First-principles data

RbLi2F3 (I4/mmm) by PBEsol (remark: without LO-TO splitting) → ω_max(Γ) 467 1/cm
Na4OCl2 (I4/mmm) by N12 → average volume per atom 19.7 Å3/atom
NiAlSb (F-43m) by HSE06 → min. optical phonon freq. at Γ (imag. as negative) 209.5 1/cm
AuAg2In (Pmmm) by TPSS → electronic density of states near the Fermi level (within about 0.2 eV) 0.283 states/eV per atom, average Fermi velocity 12.25 10⁵ m/s
Mg2AlIn3O8 (R-3m) by HISS → calculated band gap 4.77 eV
Ti2CrN (P-3m1) by r2SCAN → C33 271.3 GPa, C44 75.39 GPa, frequency of the highest optical mode at Γ in the computed cell 566.7 1/cm, maximum spin magnetic moment on a single atom 3.033 μB, Poisson's ratio (Hill) 0.205, longitudinal sound speed in the polycrystalline material 7.089 km/s
KBr2 (C2/m) by r2SCAN → average volume per atom 39.2 Å3/atom
CuSnS3 (R-3) by HSE06+D3(BJ) → average volume per atom 19.8 Å3/atom
Na2MgZrS4 (P2/m) by r2SCAN (remark: without LO-TO splitting) → ω_max(Γ) 332 1/cm
Be2Zn2Te3S (Cm) by PBEsol → ΔEf -0.45 eV per atom
BaSrScSbO6 (F-43m) by vdW-DF3-opt1 → bulk modulus 153 GPa
Fe3Co4Ge (P4/mmm), at 8 GPa by r2SCAN → electronic density of states near the Fermi level (within about 0.2 eV) 0.303 states/eV per atom, degree of spin polarisation around EF -0.37 %, maximum spin magnetic moment on a single atom 3.126 μB